DFT results

compound, system, functional, d(P–Ge) at the TS (bond formed) [Å], d(Si–Ge) at the TS (bond formed) [Å], TS bond length of the P–Si bond that is cleaved [Å], "νi(TS), lower bound [cm^-1]"
clean Ge(111)-(2×2) with adatoms, "reaction P(SiH3)3(g) → P(SiH3)2* + SiH3* (dissociative adsorption; P(SiH3)2 goes to the Ge adatom and SiH3 to the Ge rest atom) at an adatom and the nearest rest atom (bare Ge and bare Ge), 1.66 nm² surface cell", r²SCAN+rVV10, 2.50, 3.00, 2.34, 60